Computed values

crystal  symmetry  case  method  remark  result  lab value
hexagonal CaCu<sub>5</sub>  P6/mmm, No. 191  -  PBEsol  -  unit-cell edge length a 5.029 angstrom; unit-cell parameter c 3.986 angstrom  a = 5.1, c = 4.08 Å (Zn5Ca type)
tetragonal Na<sub>4</sub>MgTe<sub>2</sub>BrCl  I4mm, No. 107  -  PBE  doubtful  unit-cell parameter c 14.22 angstrom  -
tetragonal ordered Mg<sub>0.8</sub>Zn<sub>0.2</sub>O  I4/mmm, No. 139  -  PBEsol  without LO-TO splitting  highest Γ-point phonon frequency 629 1/cm  -
tetragonal Th<sub>3</sub>Ge<sub>2</sub> (101)  P4/mbm, No. 127  thickness t = 5.5 Å  PBEsol  -  vacuum work function 3.30 eV  -
monoclinic La<sub>3</sub>YSc<sub>4</sub>O<sub>12</sub>  Pm, No. 6  -  HSEsol  doubtful: it includes the strain energy of another functional's geometry  mixing enthalpy with respect to Pnma LaScO<sub>3</sub> and Pnma YScO<sub>3</sub> 8.529 meV per atom  -
hexagonal Hf<sub>3</sub>Sb (0001)  P6<sub>3</sub>/mmc, No. 194  thickness t = 7.7 Å  PBE+rVV10L  -  vacuum work function 4.13 eV  -
rhombohedral ordered In<sub>0.6</sub>Al<sub>0.4</sub>N  R3m, No. 160  Pb atom occupying an In lattice site (Pb<sub>In</sub>) (site 2 of 3), substitution level 1/12  AM05  doubtful: it includes the strain energy of another functional's geometry  energy of substitution 2.22 eV  -
cubic yttrium hexaboride  Pm-3m, No. 221  La atom occupying an Y lattice site (La<sub>Y</sub>), substitution level 1/4  r2SCAN  -  unit-cell edge length a 4.106 angstrom; ⟨d<sub>NN</sub>⟩ (dopant site, 24-fold coordination) 3.018 angstrom; ΔV/V (per-atom volumes) 1.191 %  -
orthorhombic TiCoSi (100)  Pnma, No. 62  thickness t = 12.1 Å  LDA  -  γ<sub>surf</sub> 3.13 J/m²  -
rhombohedral ordered SnZr<sub>0.5</sub>Ti<sub>0.5</sub>O<sub>3</sub>  R3m, No. 160  -  r²SCAN+rVV10  -  Debye temperature from elastic constants 391.1 K  -
orthorhombic ordered Zr<sub>0.25</sub>Ti<sub>0.75</sub>O<sub>2</sub> (100)  Cmmm, No. 65  thickness t = 9.9 Å  PBE  -  conduction band minimum below the vacuum level 5.77 eV  -
Sc2Te3  R-3m  sheet, 2 layers  vdW-DF-cx  -  ionization potential (IP) 5.19 eV  -
hexagonal ZrTi<sub>2</sub>  P-6m2, No. 187  -  LDA  -  near-Fermi-level density of states (DOS, window half-width ≈ 0.2 eV) 1.214 states/eV per atom; ⟨v<sub>F</sub>⟩ 2.294 10⁵ m/s  -
InAlN2  Pmn21  neutral In vacancy, 32-atom cell, from the pure elements  PBE  -  ΔE<sub>f</sub> 5.66 eV  -
trigonal AgInAsCl  P3m1, No. 156  -  MACE-MPA-0 (machine-learned potential)  -  shear modulus (VRH average) 11.01 GPa; VRH Young's modulus 30.04 GPa; elastic stiffness c11 51.77 GPa; elastic stiffness c12 26.60 GPa; elastic stiffness c13 26.30 GPa; elastic stiffness c33 73.38 GPa  -
TaMoS2Se2  P-6m2  Te substituting for Se, 1 in 8  rev-vdW-DF2  -  energy of substitution 0.77 eV  -
trigonal GeSSe  P3m1, No. 156  nanosheet, 4-layer  r²SCAN+rVV10  -  cleavage energy E<sub>cl</sub> 0.32 J/m²  -
trigonal ScInAlN<sub>3</sub>  P3m1, No. 156  neutral H in an interstitial position (H<sub>i</sub>), supercell size: 24 atoms, reference: pure elements  revPBE  doubtful: it includes the strain energy of another functional's geometry  ΔE<sub>f</sub> 2.08 eV  -
orthorhombic FeNiGe<sub>2</sub> (010)  Pmn2<sub>1</sub>, No. 31  thickness t = 10.9 Å  PBEsol  doubtful  vacuum work function 4.85 eV  -
monoclinic ordered Sn<sub>1.5</sub>Si<sub>1.5</sub>N<sub>4</sub>  Pm, No. 6  -  HSE06@PBE  -  calculated largest E<sub>g</sub> near the Fermi energy 2.840 eV; calculated HOMO-LUMO gap 2.840 eV  -
hcp magnesium  -  neutral Mg vacancy (v<sub>Mg</sub>), supercell size: 36 atoms, reference: pure elements  vdW-DF  doubtful: it includes the strain energy of another functional's geometry  ΔE<sub>f</sub> 0.68 eV  Mg (hcp, P63/mmc): vacancy formation energy 0.79 eV (one of two values listed)
trigonal zirconium molybdate  P-3m1, No. 164  nanosheet, 2-layer  PBE+D3(BJ)  -  ⟨d<sub>NN</sub>⟩ 1.791 angstrom; thickness excluding van der Waals radii 12.99 angstrom; average layer spacing d<sub>avg</sub> 6.033 angstrom  -
triclinic Na<sub>3</sub>AgGe<sub>2</sub>S<sub>6</sub>  P1, No. 1  -  PBEsol  doubtful  hole effective mass (harmonic mean over directions) 1.275 m_e  -
tetragonal GdRuPdSi<sub>2</sub> (100)  I-4m2, No. 119  thickness t = 6.1 Å  PBE  -  ⟨d<sub>NN</sub>⟩ 2.522 angstrom; extent of the slab's atomic coordinates along the surface normal 4.427 angstrom; separation of the closest pair of atoms 2.361 angstrom  -
monoclinic indium monoselenide  Cm, No. 8  -  PBE+D3(BJ)  -  cell volume per atom 29.3 A^3/atom  -
rhombohedral ordered Cd<sub>0.5</sub>Mg<sub>0.25</sub>Zn<sub>0.25</sub>SnO<sub>3</sub>  R3, No. 146  -  MACE-MPA-0 (machine-learned potential)  -  cell volume per atom 12.6 A^3/atom  -
niobium disulfide  -  nanosheet  r2SCAN  doubtful  near-Fermi-level density of states (DOS, window half-width ≈ 0.4 eV) 0.669 states/eV per atom  -
PdNiGeSi  P21  (001) surface, 16.7 Å film  r2SCAN  -  vacuum work function 4.52 eV  -
Sc2InGaO6  R3  Pb substituting for Ga, 1 in 4  r2SCAN  -  unit-cell edge length a 5.368 angstrom; unit-cell parameter c 14.31 angstrom; ⟨d<sub>NN</sub>⟩ (dopant site, 6-fold coordination) 2.312 angstrom; ΔV/V (per-atom volumes) 3.290 %  -
ordered WTe<sub>0.75</sub>S<sub>1.25</sub>  -  nanosheet  PET-OMat-S (machine-learned potential)  -  ΔE<sub>f</sub> -0.47 eV/atom  -
NbSeSBr₂  No. 12  -  r²SCAN+D3(BJ)  -  ΔE<sub>f</sub> -1.07 eV/atom  -
G-phase Mn<sub>6</sub>Ni<sub>16</sub>Ge<sub>7</sub>  -  Ga atom occupying a Ge lattice site (Ga<sub>Ge</sub>) (site 1 of 2), substitution level 1/7  PBEsol  doubtful: the average over energy may be far from the value at the Fermi level itself, and can even change the other way  spin polarization P close to the Fermi level -14.33 %  -